h-BN (space group P63/mmc), Al on B's site next to Al on B's site, at the measured lattice, charge +1, spin 1/2, about C2 symmetry, nucleus: N with 3 B at 1.43 to 1.47 Å, 2.42 Å from the atom with the most spin, mean of 2 alike / HSE06 / ¹⁴N HFC principal value Aii (lowest in magnitude): 2.03 MHz / intermediate-magnitude principal value of the ¹⁴N hyperfine tensor: 2.27 MHz / largest-magnitude principal value of the ¹⁴N hyperfine tensor: 7.77 MHz / core spin-polarisation contribution to the ¹⁴N Fermi contact term: -1.67 MHz
wurtzite aluminum nitride (space group P63mc, no. 186), Ti-for-Al substitution next to an Y-for-Al substitution, charge 0, spin 1/2, about Cs symmetry, nucleus: N with 3 Al at 1.90 to 1.92 Å, 1 Ti at 2.05 Å and 1 Y at 2.90 Å, 2.05 Å from the atom with the most spin / HSE06 / ¹⁴N HFC principal value Aii (lowest in magnitude): 0.46 MHz / intermediate-magnitude principal value of the ¹⁴N hyperfine tensor: -3.99 MHz / largest-magnitude principal value of the ¹⁴N hyperfine tensor: -4.31 MHz / core spin-polarisation contribution to the ¹⁴N Fermi contact term: -0.63 MHz
monoclinic ZrO2 (space group P21/c), N on O's site next to Sc on Zr's site, charge +1, spin 1/2, on the O site with 3 Zr at a mean 2.09 Å, about C1 symmetry, nucleus: N with 1 O at 1.38 Å, 1 Sc at 2.13 Å and 1 Zr at 2.25 Å, part of the defect and with the most spin / HSE06 / ¹⁴N HFC principal value Aii (lowest in magnitude): -6.87 MHz / intermediate-magnitude principal value of the ¹⁴N hyperfine tensor: -9.64 MHz / largest-magnitude principal value of the ¹⁴N hyperfine tensor: 112 MHz / core spin-polarisation contribution to the ¹⁴N Fermi contact term: -40.0 MHz
β-Si3N4 (space group P63/m), interstitial Ag, charge 0, spin 1/2, about C3h symmetry, nucleus: N with 3 Si at 1.74 to 1.75 Å, 2.86 Å from the atom with the most spin, mean of 6 alike / HSE06 / ¹⁴N HFC principal value Aii (lowest in magnitude): 7.05 MHz / intermediate-magnitude principal value of the ¹⁴N hyperfine tensor: 7.17 MHz / largest-magnitude principal value of the ¹⁴N hyperfine tensor: 10.8 MHz / core spin-polarisation contribution to the ¹⁴N Fermi contact term: -0.96 MHz
sinoite (disilicon dinitride oxide), Al-for-Si substitution next to antisite O on the N sublattice, charge +1, spin 1/2, about C1 symmetry, nucleus: N with 2 Si at 1.76 to 1.78 Å and 1 Al at 1.90 Å, with the most spin / HSE06 / ¹⁴N HFC principal value Aii (lowest in magnitude): -11.3 MHz / intermediate-magnitude principal value of the ¹⁴N hyperfine tensor: -11.5 MHz / largest-magnitude principal value of the ¹⁴N hyperfine tensor: 96.5 MHz / core spin-polarisation contribution to the ¹⁴N Fermi contact term: -35.6 MHz